Simulation summary

crystal & symmetry & system & theory & result \\
\hline
Ga2S7Si2 & C2/m, monoclinic & - & PBEsol & mean electron mass 0.66 electron masses \\
AlBr2I & C2/m & - & HSE06+D3 & bulk modulus 15 GPa \\
AlMoN4Ru2 & P3m1, trigonal & with the lattice vectors of CrRu2MoN4 & r²SCAN+rVV10 & density of states within about 0.2 eV of the Fermi level 0.558 states/eV per atom \\
Au5Ta & P4/mmm, tetragonal & uniaxial [100] strain of +1.5% & PET-OMat-S (machine-learned potential) & volume 18 Å³ per atom \\
CsIBr & Cm & Cm order with 25% unlike pairs & r2SCAN & volume 53 Å³ per atom \\
Ir2LaZn2 & I4/mmm, tetragonal & - & LAK & density of states within about 0.2 eV of the Fermi level 0.491 states/eV per atom \\
EuLiP & P6_3/mmc, hexagonal & - & PBEsol & energy of formation -1.1 eV per atom \\
C4H8N2S2 & C2/c, monoclinic & external pressure of 4 GPa & HISS & calculated band gap 5.3 eV \\
Al6Nb & C2/m, monoclinic & +1.6% [001] uniaxial strain, lateral dimensions fixed & HSE06 & calculated band gap 0.0 eV \\
Ag5Ca4Sr & P4/mmm, tetragonal & - & HSE06 & volume 27 Å³ per atom \\
At2ClLa & R3m, rhombohedral & - & r²SCAN+D3(BJ) & hole mass (harmonic mean over directions) 0.533 m_e \\
FePt2Zn & P4/mmm & +1.2% biaxial strain in the (001) plane & SOGGA & density of states within about 0.2 eV of the Fermi level 0.457 states/eV per atom; mean Fermi velocity 5.597 10⁵ m/s; spin polarisation near the Fermi level -39.17 %; largest spin moment on one atom 2.981 μB; orbital moment of the most magnetic element 0.062 μB; energy relative to the unstrained cell 3.191 meV/atom \\